Simulation summary

Formula  Space group  System  Method  Total energy per atom referenced to zero strain [meV atom⁻¹]  Stress along the uniaxial loading direction (positive for tension) [GPa]
SnHfO₄  #113  +3% uniaxial strain along [110], other dimensions held  SevenNet-0 (machine-learned potential)  12.07  9.762